First-principles data

Formula & Space group & Case & Method & Remark & Result \\
\hline
wurtzite AlN & P63mc, no. 186 & Ru atom occupying an Al lattice site (Ru_{Al}), most stable configuration of each charge state & DD-r²SCAN & the spin is unsure; not checked against measurements & (1-/0) CTL above the VBM 3.96 eV; linear pressure coefficient of ε(0/-1) − E_VBM 14 meV/GPa; rate of change with pressure of EC − ET for the (0/-1) level 30 meV/GPa \\
amorphous In-Ga-Zn oxide (In:Ga:Zn = 1:3:6) & - & Ga atom (neighbours O at 1.90, 1.93, 1.97, 2.00 and 2.13 Å; H at 1.78 Å; nearest metal Ga at 2.75 Å; 1.78 Å from the defect) at interstitial H (charge 0; as H on metal; nearest metals Ga at 1.8 Å, Ga at 2.5 Å, Zn at 2.7 Å, Zn at 3.1 Å and Zn at 3.3 Å) & LAK on r²SCAN geometries & a learned potential made the glass; the isotropic part lacks core polarization; this form is never the stable one in HSE06 & A_iso(⁶⁹Ga) -291 MHz; smallest-magnitude principal value of the ⁶⁹Ga hyperfine tensor -261 MHz; intermediate-magnitude principal component of the gallium-69 hyperfine interaction -303 MHz; ⁶⁹Ga hyperfine principal value (largest in magnitude) -308 MHz \\
ZrCl4(ads) on clean Cu(111) & - & adsorbed as the whole molecule, 1.14 per square nanometre & RPA@PBEsol//r²SCAN+rVV10 & not checked against measurements; the RPA's k-mesh may be too coarse & binding energy to the surface (negative if bound) -0.94 eV \\
amorphous In-Ga-Zn-O (In:Ga:Zn = 3:1:1) & - & Zn atom (neighbours O at 1.87, 1.94, 1.96 and 2.37 Å; nearest metal Zn at 2.79 Å; 2.82 Å from the defect) at interstitial H (charge +1; as a hydroxyl; nearest metals Zn at 2.4 Å, Zn at 2.4 Å, In at 2.6 Å, Zn at 2.8 Å and Zn at 2.9 Å) & r2SCAN meta-GGA & such values missed their lab check; a learned potential made the glass & ⁶⁷Zn C_Q 42.2 MHz; EFG asymmetry parameter η 0.37 \\
h-BN & P63/mmc, no. 194 & vacant N site (Va_{N}), at the measured lattice, charge 0, spin 1/2, about Cs symmetry, nucleus: N with 3 B at 1.43 to 1.46 Å, 3.78 Å from the atom with the most spin, mean of 2 alike & HSE06 hybrid DFT & - & p-projected spin magnetization within the atom's PAW sphere 0.004 electrons \\
RuAl & Pm-3m & Cl trapped at a vacancy of Ru & r²SCAN+rVV10 on rescaled r²SCAN geometries & not checked against measurements & log₁₀(N_vac/N_host) for a trapped Cl fraction of 0.5 at T = 100 °C -51.3; log₁₀(N_vac/N_host) for a trapped Cl fraction of 0.5 at T = 400 °C -29.3; log₁₀(N_vac/N_host) for a trapped Cl fraction of 0.5 at T = 800 °C -19.1 \\
gas-phase reaction PH2(OiPr) → PH2(OH) + propene & - & - & r²SCAN-D4//PBE0-D3(BJ) & not checked against measurements & reaction enthalpy ΔHr at T = 298 K 76.6 kJ/mol \\
MoS2 monolayer with Cl on 1.4 S sites per nm² & - & surface area of 1.40 nm² per cell & RPBE//r²SCAN+rVV10 & - & ΔE_vac vs. the unmodified surface (referenced to the potential deep in the slab) -0.09 eV \\
β-Si3N4(0001) with 6.0 × 10¹⁴ NH2/cm² and 6.0 × 10¹⁴ NH/cm² & - & etch step (*N)2(*NH)Zr(NH2) + HCl(g) → (*N)2(*NH)ZrCl + NH3(g) (HCl replacing NH2; Zr in place of the reacting Si atom; the site also has a dative bond to *NH), simulation cell of 1.50 nm² & r²SCAN+rVV10 & the saddle covers only a later part of the step; the saddle may be that of another motion & zero-point correction to the activation barrier (from the start of the path) -0.05 eV; ZPE(TS) − ZPE(separated reactants) 0.19 eV \\
amorphous oxide of In and Ga in the atomic ratio 2:1 & - & In atom (neighbours O at 2.05, 2.08, 2.15, 2.17 and 2.25 Å; nearest metal Ga at 3.01 Å; 2.56 Å from the defect) at interstitial H (charge +1; as a hydroxyl; nearest metals In at 2.5 Å, In at 2.6 Å, Ga at 2.6 Å, In at 2.6 Å and In at 2.7 Å) & HSE06 ΔSCF on r²SCAN geometries & not checked against measurements; a learned potential made the glass; without the cell's charged background, about 0.2 eV higher per unit of positive charge & ΔBE(In 3d) relative to the In mean in the defect-free film 0.36 eV \\
4H-SiC & P63mc & Pb on C's site, on the 2b site with 4 Si neighbours at a mean 1.88 Å & r²SCAN with HSE06 band edges & - & highest stable charge q 3 e; minimum stable charge state 0.00 e \\
the gas-phase insertion RuOF4 + SiH2 → RuO(SiH2F)F3 & - & - & ωB97X-D3(BJ) & a species has a lower, rearranged form & reaction entropy change ΔS at 298 K and a pressure of 1 bar -137.4 J/(mol K); vibrational zero-point term in ΔrH 15.8 kJ/mol \\
Sc3TlB & Pm-3m, no. 221 & structure optimized with r2SCAN & r2SCAN meta-GGA & - & vF (Fermi-surface average) 3.17 ×10⁵ m/s \\
bare Al(110) following sulfur adsorption, 4.4 × 10¹⁴ cm⁻² S added & - & removal of one surface atom as Al(g), surface area of 0.90 nm² per cell & r²SCAN+rVV10 & not checked against measurements; a rebuilt layer, which a real surface needn't reach; an upper bound & ΔE_rem (minimum over sites found, any ligands supplied by the surface) 3.43 eV \\
α-cristobalite SiO2(101) with 4.9 single silanols per nm² & - & O atom (in C2F3O2; bonded to C; accepting an H bond from O) of the adsorbed product of the step OH* + CF3COOH → O2CCF3* + H2O, coverage 0.61 per nm² & HSE06 ΔSCF on r²SCAN+rVV10 geometries & not checked against measurements; the product may have lower forms & O 1s binding energy minus that of O bonded to C in gaseous CF3COOH -0.83 eV \\
OBO on Rh(211) & - & - & rev-vdW-DF2 & this method missed its lab check & formation energy E_f with respect to gaseous H2O, BH3 and H2 -3.11 eV \\
cubic SiC (3C, F-43m) with 3.12% of the silicon atoms replaced by antimony (1.5×10²¹ cm⁻³) & - & neutral dopants in a periodic supercell, undoped r2SCAN lattice parameters, without SOC & r2SCAN meta-GGA & not checked against measurements & Fermi level relative to the conduction band minimum 0.635 eV \\
hafnium-doped In2O3 (Ia-3) with [Hf_In] = 1.9×10²¹ cm⁻³ (6.25% of that sublattice) & - & neutral dopant in a periodic supercell, site coordinated by 6 O, undoped r2SCAN lattice parameters, site symmetry 2, without SOC & TASK on r²SCAN geometries & not checked against measurements; another form is close in energy, and other methods may prefer it & Fermi level relative to the conduction band minimum 1.509 eV \\
TaC & Fm-3m, no. 225 & randomly placed O atoms on C sites, concentration 12% on the carbon sublattice, 5.8 per 100 sites overall, frozen ions, orientationally averaged & r²SCAN + Kubo-Greenwood on PBEsol geometries & not checked against measurements & residual electrical resistivity 48.7 uOhm cm; residual resistivity per unit defect concentration 8.4 μΩ cm per % of sites \\
Al7BN8 & Cm, no. 8 & La atom occupying a B lattice site (La_{B}), chemically ordered alloy & r2SCAN meta-GGA & - & minimum La–N interatomic distance in charge state +1 2.29 Å; displacement of La from the lattice site in charge state +1 0.09 Å; minimum La–N interatomic distance in charge state 0 2.30 Å; displacement of La from the lattice site in charge state 0 0.11 Å \\
the reaction Ta(CH3NCH2)(N(CH3)2)4* → Ta(N(CH3)2)4* + CH3NCH2* on Al-terminated Al3Ta(110) & - & - & optB88-vdW//rev-vdW-DF2 & the same calculation in rev-vdW-DF2 missed its lab check & forward barrier Ea,fwd, referenced to the adsorbed reactant 1.01 eV \\
amorphous In-Ga-Zn-O (In:Ga:Zn = 5:1:6) & - & Ga atom (bonded to 5 O; 3.08 Å from the defect) at interstitial H (charge -1; as H on metal; nearest metals Zn at 1.6 Å, In at 2.0 Å, Zn at 3.0 Å, Ga at 3.1 Å and Zn at 3.2 Å) & r2SCAN meta-GGA & such values missed their lab check; a learned potential made the glass; usually not the lowest form at this charge; the sign means little, as η is near 1 & ⁷¹Ga C_Q -14.0 MHz; EFG asymmetry parameter η 0.94 \\
Ge–O bond cleavage in Ge(OH)3-OSi(OH)3 (a cluster model of SiGe oxide) by HCl in aqueous solution & - & associative mechanism, not the lowest pathway located, 3 additional explicit waters, preformed etchant complex at 1 mol/L & PBE0-D3(BJ)/SMD//B3LYP-D4 & this method missed its lab check & Gibbs free energy barrier at 25 °C (largest rise from the reactants or any preceding minimum) 31.2 kJ/mol \\
gaseous SiH3Cl & - & - & PBE0-D3(BJ) & - & permanent electric dipole moment 1.29 D; highest occupied molecular orbital energy -9.04 eV; computed HOMO–LUMO separation 8.58 eV; zero-point energy (ZPE) 68.4 kJ/mol; standard molar entropy at 298 K 251 J/(mol K) \\